Formula	System	Functional	Remark	Result
*CH₃CH₂I → *C₂H₅ + *I on CH₂CHCH₂*-precovered Rh(111), 3.0 CH₂CHCH₂* nm⁻²	slab area 1.01 × 10⁻¹⁴ cm² per cell	optB88-vdW//rev-vdW-DF2	the same calculation in rev-vdW-DF2 missed its lab check on clean surfaces' barriers	E_a from the adsorbed reactant 0.48 eV; reverse barrier height, E_b,rev, from products at infinite separation on the surface 1.84 eV; ΔE_TS relative to the clean surface (gas-phase reference for both) 0.41 eV
the reaction Ir(C2H4)2(Cp)* → Ir(C2H4)2* + (Cp)* on Ir(211) precovered with 7.7 CO per nm²	1.82 nm² cell	rev-vdW-DF2	this method missed its lab check on clean surfaces' barriers; the barrier may be too high, as the path starts above the reactants' lowest state; DFT didn't follow the whole path	E_a from the adsorbed reactant 2.34 eV; energy of the activated complex relative to the reactant in the gas phase 0.62 eV